Calculated properties

According to PET-OMAD-S (machine-learned potential), LaLiCdAs2 (space group P3m1) (+1.5% biaxial strain in the (0001) plane) has a volume of 24 Å^3/atom.

At the B1WC level, Rn (space group Im-3m) shows a calculated minimum direct band gap of 6.213 eV.

At the revM06 level, BaMg2As2O8 (space group R-3) shows a calculated minimum direct band gap of 7.845 eV.

According to r²SCAN, YAgCuCd (space group F-43m) has a calculated band gap Eg of 0.0 eV.

According to SevenNet-0 (machine-learned potential), In4NAs3 (space group Pmm2) (+0.75% biaxial strain in the (001) plane) has an energy difference ΔE with respect to the unstrained lattice of 0.500 meV per atom and a mean in-plane stress (negative in compression) of 0.401 GPa.

At the PET-OMat-S+D3(BJ) (machine-learned potential) level, C10H12Br2CuN4O2 (space group P-1) (at 4 GPa) (remark: without LO-TO splitting) shows an ω_max(Γ) of 3175 cm^-1.

According to LDA, CoPt2 (space group Immm) (spins up-up-down-down) has a density of states N(E) averaged over approximately EF ± 0.4 eV of 1.552 states/eV per atom, a largest on-site spin moment of 1.663 μB and a relative energy vs. the run started with all spins parallel of 110.3 meV per Co atom.

According to revM06, POF (space group P21) (+3.6% uniaxial strain along [001]) (remark: doubtful: the cell may not be fully relaxed) has a calculated band gap Eg of 7.2 eV.

At the GGA-PBEsol level, KScTe4 (space group P4/nbm) shows an incompressibility of 32 GPa.

According to AM05, TiMoN2 (space group P63/mmc) has a density of states N(E) averaged over approximately EF ± 0.2 eV of 0.429 states/eV per atom.

According to mBEEF, ordered Fe5Al0.5Ga2.5 (space group Immm) has a density of states N(E) averaged over approximately EF ± 0.4 eV of 0.612 states/eV per atom, a spin polarisation near the Fermi level of -36.33 % and a largest on-site spin moment of 2.557 μB.

At the OFR2 level, Cu6ZnO8 (space group Fm-3m) (-1.5% uniaxial strain along [111], other dimensions held) shows a density of states N(E) averaged over approximately EF ± 0.4 eV of 0.459 states/eV per atom.

According to r²SCAN, Mn2Co3Zn (space group P-3m1) (remark: doubtful: it includes the strain energy of another functional's geometry) has a formation energy of 0.0 eV per atom.

At the GGA-PBEsol level, RuMo4Ni (space group P3m1) shows a theoretical density of 10.44 g/cm3, an average nearest-neighbor distance ⟨dNN⟩ of 2.667 angstrom, a lattice parameter a of 2.708 angstrom, a c-axis length of 13.61 angstrom and a mean distance between the ruthenium site and the 12 closest atoms of 2.711 angstrom.

At the r²SCAN level, Ru2NiAl3 (space group P4/mmm) shows a volume of 13 Å^3/atom.

According to HSE, strontium aluminum niobate (space group Fm-3m) (+3% biaxial strain in the (001) plane, other dimensions held) has a calculated minimum direct band gap of 4.434 eV, an energy difference ΔE with respect to the unstrained lattice of 25.84 meV per atom and a mean in-plane stress (negative in compression) of 10.83 GPa.